Calculated properties

Calculations on ThIrBeSi2 (I4mm) with anisotropic Eliashberg theory in PBEsol yield a superconducting temperature by anisotropic Eliashberg theory of 0.2 K.
With r2SCAN meta-GGA, we obtain for La2YAu2 (P4/mbm) a magnetic moment of 0.00 μB/atom.
Calculations on SiAs (P63/mmc) with r2SCAN meta-GGA yield an electronic permittivity by r2SCAN of 9.76.
Calculations on Rb2MgGeCl6 (R-3) with r2SCAN+rVV10 (remark: without LO-TO splitting) yield a highest zone-center phonon of 287 cm-1.
Calculations on Na11Te4F3 (Imm2) with r2SCAN meta-GGA yield a magnetic moment of 0.00 μB/atom.
With r2SCAN meta-GGA, we obtain for TaReO6 (P1) a formation energy of -2.26 eV/atom.
Calculations on Li6BeO4 (Pban) (temperature: 300, bands: hse06, carriers: holes, doping: 19) with strained cells' stresses (r2SCAN) yield a longitudinal modulus, as AMSET was given it of 187 GPa.
Calculations on MgMoTeO6 (P21212) with HSE06 hybrid DFT yield a band gap by HSE06 of 4.19 eV.
Calculations on Mg4Ag3Bi (P4/mmm) with r2SCAN meta-GGA yield a volume of 20.2 Å³/atom.
With r2SCAN+rVV10, we obtain for HgGa2Se2 (P-3m1) a volume of 25.8 Å³/atom.
Calculations on ThMn2SiC (Cmcm) with r2SCAN, from the Fermi surface yield a mean plasma frequency of 0.73 eV.
With r2SCAN meta-GGA, we obtain for Zr2NbVSb2 (P-4m2) a volume of 20.3 Å³/atom.